Simulation summary

- AlSiSe (space group R-3m): r2SCAN+D4 density 3.17 g/cm³
- BaCdGeS4 (space group Fdd2): r2SCAN+rVV10 formation energy -1.21 eV per atom
- Li3Ti4PdPt3In3Sn (space group R3m): r2SCAN+rVV10 density 9.16 g/cm³, energy above competing phases 8 meV/atom, cohesive energy 4.63 eV/atom
- Ge2ON2 (space group Cmc21), temperature: 300: Boltzmann equation in the hybrid HSE06 mean lattice thermal conductivity in HSE06 at 300 K 43.0 W/(m K), lattice thermal conductivity in its worst direction at 300 K by the Boltzmann equation in HSE06 31.92 W/(m K), ratio of the best direction's lattice thermal conductivity to the worst's at 300 K by the Boltzmann equation in HSE06 1.59, mean width of the phonons, as a share of their frequency, at 300 K by the Boltzmann equation in HSE06 0.70 %, share of the lattice thermal conductivity that is tunnelling between modes at 300 K by the Boltzmann equation in HSE06 0.00 %
- CuTe2 (space group Pa-3), spin-orbit: if heavy: Eliashberg theory (on r2SCAN's linear response, with PBEsol's spin-orbit correction) (remark: relaxed again to a volume 9% larger than its try's) superconducting temperature by isotropic Eliashberg theory in r2SCAN, with any correction for spin-orbit coupling 1.2 K, superconducting temperature by anisotropic Eliashberg theory in r2SCAN, with any correction for spin-orbit coupling 1.4 K, electron-phonon coupling λ in r2SCAN, with any correction for spin-orbit coupling 0.57, Sommerfeld coefficient γ in r2SCAN, with any correction for spin-orbit coupling 5.75 mJ/(mol K²)
- CeTiO4 (space group I41/amd): r2SCAN+U density 4.95 g/cm³, energy above competing phases 92 meV/atom
- V2CrMnSi (space group R3m): DFT (r2SCAN) shear modulus 133 GPa, Young's modulus 308 GPa
- Re7Os2Pt (space group Amm2): a learned potential, on a structure that the potential relaxed and DFT didn't volume by a learned potential, on a structure that it relaxed and DFT didn't 14.44 Å³ per atom, formation energy by a learned potential, on a structure that it relaxed and DFT didn't -0.106 eV per atom, energy above rivals by a learned potential, on a structure that it relaxed and DFT didn't 30 meV per atom
- Cu5V2O8 (space group P-1): r2SCAN+U (remark: the magnetic order is undecided) largest atomic moment 0.62 μB, magnetisation 0.06 T, lead of parallel spins over the best other order 0.0 meV per magnetic atom
- NaLa3Al6Th4Si6O10 (space group R3m), (0001) surface plane: DFT (r2SCAN) surface energy 0.49 J/m²
- NdSi3O (space group P-3m1): r2SCAN+rVV10 volume 19.5 Å³ per atom
- CsYP2Se6 (space group P312): r2SCAN+rVV10 with independent particles and HSE06's gap Abbe number 10.7
- Zn7GaCrSn3ON11 (space group Pmn21), gap: HSE06, wavelength: 193, period: 100, width: 30, height: 150: Meep, on r2SCAN with the gap of HSE06 wire-grid extinction ratio at 193 nm 51.8 dB, wire-grid transmittance at 193 nm 27 %
- Mg2Hf(CN2)N2 (space group P-3m1): DD-r2SCANH with spin-orbit coupling excess of the least direct gap over the band gap by DD-r2SCANH 0.87 eV
- Hf3Se4 (space group P63/mmc): r2SCAN+rVV10 net magnetic moment 0.00 μB per atom
- CsSb2I7 (space group Fmm2): r2SCAN+rVV10 static dielectric constant 17.6
- Ga2TeSe2 (space group Cc): r2SCAN+rVV10 net magnetic moment 0.00 μB per atom
- Cu2ZnTiTe4 (space group P31), temperature: 900, bands: hse06, carriers: holes, doping: 19: strained cells' stresses (r2SCAN) longitudinal modulus, as AMSET was given it 58 GPa
- HgGaSi5As3 (space group P1): r2SCAN+rVV10 formation energy -0.02 eV per atom
- V2SiSe4 (space group Pnma), temperature: 300: Boltzmann equation in r2SCAN mean width of the phonons, as a share of their frequency, in r2SCAN at 300 K 0.5 %
- Ga2SbSe2 (space group R-3m): r2SCAN+rVV10 formation energy -0.50 eV per atom
- Sc3InO6 (space group Ibca): DFT (r2SCAN) bulk modulus 178 GPa
- ZrNb8 (space group R-3): anisotropic Eliashberg theory in r2SCAN superconducting temperature by anisotropic Eliashberg theory in r2SCAN 21.0 K
- Si7P8 (space group C2/m): hybrid DFT (HSE06) volume 22.9 Å³ per atom
- Ca2B2O5 (space group P21/c): DFT (r2SCAN) net magnetic moment 0.00 μB per atom
- Ba3AlN3 (space group P-1): DFT (r2SCAN) formation energy -0.87 eV per atom
- W2CuGa2Al3 (space group P-4m2): revTPSS volume 14.2 Å³ per atom
- MoSb2O6 (space group P-1): r2SCAN+rVV10 net magnetic moment 0.00 μB per atom
- BaMgPt2O6 (space group P63/mcm), temperature: 300: hybrid DFT (HSE06) lattice thermal conductivity along c at 300 K by the Boltzmann equation in HSE06 2.87 W/(m K)
- MoO3 (space group R3c): r2SCAN+U density 4.45 g/cm³, energy above competing phases 14 meV/atom [experiment: MoO3 (Pnma): density 4.69 g/cm³ (298 K)]
- K2GeCl4 (space group Pnma): a learned potential, harmonic, on a structure that the potential relaxed and DFT didn't lowest optical phonon at Γ (negative if imaginary) by a learned potential -34 cm⁻¹, highest phonon at Γ without the LO shift by a learned potential 323 cm⁻¹, lowest phonon among the waves that double the cell (negative if imaginary) by a learned potential -33 cm⁻¹, most imaginary phonon (negative, or 0 if there is none) by a learned potential -34 cm⁻¹, top of the phonon spectrum by a learned potential 323 cm⁻¹
- Ta3NbMo2C2N4 (space group Pm): DFT (r2SCAN) shear modulus 184 GPa, Young's modulus 462 GPa